- Cl-terminated Si0.5Ge0.5(100)-(2×1) surface with one Cl per dimer atom, etch step (*Ge)2GeCl2 → the surface without it + GeCl2(g) (GeCl2 leaving; once the site has reacted with 1 Cl2), at a site where one Ge atom starts bonded to Cl at 2.14, Cl at 2.25, Ge at 2.43, Ge at 2.53 Å, 1.22 nm² cell: HSE06-D3(BJ)//r²SCAN+rVV10 with a ωB97M-V cluster correction (remark: not checked against measurements; includes the strain of a crowded layer; one random arrangement of the alloy) reaction energy with the adsorbed products as the final state 0.58 eV
- an isolated pair of neutral Na and Y atoms, lowest electronic state found, relative to the separate atoms: scalar-relativistic Hartree-Fock (remark: not checked against measurements) energy relative to the separated atoms at R = 0.5 Å 903.3 eV, energy relative to the separated atoms at R = 0.6 Å 516.7 eV, energy relative to the separated atoms at R = 0.7 Å 301.6 eV, energy relative to the separated atoms at R = 0.8 Å 186.8 eV, energy relative to the separated atoms at R = 0.9 Å 123.2 eV, energy relative to the separated atoms at R = 1 Å 85.08 eV
- PH3 on 4H-SiC(0001) terminated by one OH group per surface Si atom, intact molecule, surface coverage 1.02 nm^-2: HSE06-D3//r²SCAN+rVV10 (remark: not checked against measurements; an idealized termination) adsorption energy, defined as E(adsorbate/surface) − E(surface) − E(free adsorbate) -0.23 eV
- m-HfO2(-111) fluorinated to 18.3 F atoms/nm², one impact of a neutral 50 eV Ar atom, incident along the normal, on a line that passes 1.14 Å from F 1.0 Å above the top and 1.30 Å from Hf 0.5 Å below the top, slab at 0 K, at the moment of the greatest force on the projectile: r²SCAN molecular dynamics (remark: one trajectory, not a mean) force acting on the projectile 28.3 eV/Å, projectile–nearest Hf distance 1.83 Å, depth of the incident particle beneath the highest host atom (negative when above) -0.44 Å, projectile KE 19.49 eV
- solid Ni(C8H16N3S2)2 (C8H16N3S2 has SMILES CCN(CC)C([S-])=NC(=S)N(C)C), molecular crystal, space group P21/c, Z = 2 in the primitive cell: r²SCAN+rVV10//rev-vdW-DF2 (remark: the same calculation in rev-vdW-DF2 missed its lab check on differences between like compounds) ΔE_sub (static, no vibrations) 231.0 kJ mol⁻¹, heat of sublimation at 298 K (approximated as static energy − 2RT) 226.0 kJ mol⁻¹
- gas-phase reaction O2 → 2 O: r²SCAN-D4//PBE0-D3(BJ) (remark: not checked against measurements) enthalpy of reaction at 298 K 533.7 kJ mol⁻¹
- α-cristobalite SiO2(101) surface with 4.9 single silanol groups per nm², Hf atom (in C10H10ClHf; bonded to Cl and 10 C, and to O of the surface) of the adsorbed product of the step O-H* + HfCp2Cl2 → O-Hf(C5H5)2Cl* + HCl, surface coverage 0.61 nm⁻²: r²SCAN ΔSCF on r²SCAN+rVV10 geometries (remark: its lab check passed, but had no case like this; its calibration, in a metal, may not carry over; the product may have lower forms; less sure for a transition metal in a compound) Hf 4f7/2 BE (vs. E_vac of the adsorbate-free surface, one-point calibration to experiment) 22.35 eV
- an isolated pair of neutral N and Hg atoms, lowest electronic state found, head-on collision, by centre-of-mass energy: scalar-relativistic CCSD(T) (remark: not checked against measurements) closest-approach distance at 1000 eV 0.4798 Å, closest-approach distance at 3000 eV 0.3209 Å
- the gas-phase reaction Sn(allyl)Cl3 → SnCl3 + allyl: CCSD(T)//PBE0-D3(BJ) (remark: not checked against measurements; the program warned about an electronic state) DH_298 (bond dissociation enthalpy) 227.4 kJ mol⁻¹
- stack of MoSe2, MoSe2 and WSe2 (bottom to top) in AbA BaB CbC stacking, stacking notation starts at the bottom, capitals mark anions, common in-plane lattice imposed on the layers: HSE06-D3(BJ) on r²SCAN+rVV10 geometries (remark: not checked against measurements) potential step (top vacuum minus bottom vacuum) 74.2 mV, 2D polarization P_z (+z upward, normal to the layers) 0.657 pC/m
- amorphous Ga2O3, O atom (neighbours Ga at 1.92 Å (which has 5 O), Ga at 1.96 Å (3 O), Ga at 2.03 Å (5 O), Ga at 2.10 Å (5 O); 3.53 Å from the defect) at an O vacancy (charge 0; the missing O was bonded to 3 Ga; nearest metals Ga at 1.2 Å, Ga at 1.9 Å, Ga at 2.5 Å, Ga at 3.3 Å and Ga at 3.4 Å), spectral broadening 1 eV, measured ZnO peak used as the energy calibration standard: r²SCAN with a full core hole (remark: such values missed their lab check; a learned potential made the glass; includes a lasting rearrangement of the glass) oxygen K-edge absorption peak energy (5th of 6 peaks) 545.3 eV, oxygen K-edge absorption peak energy (6th of 6 peaks) 547.1 eV
- a-InGaZnO (In:Ga:Zn = 1:3:2), H atom (neighbours Ga at 1.54 Å (which has 3 O), Zn at 2.07 Å (3 O); nearest O at 2.51 and 2.60 Å) at an O vacancy holding two H (charge 0; as two H on metals; the missing O was bonded to 1 In, 1 Ga and 2 Zn; nearest metals Zn at 1.7 Å, Ga at 1.9 Å, Zn at 2.3 Å, In at 2.4 Å and Zn at 3.5 Å): LAK on r²SCAN geometries (remark: such values missed their lab check, which had only other elements; a learned potential made the glass) ²H NMR quadrupolar coupling parameter C_Q 0.084 MHz, EFG tensor asymmetry 0.16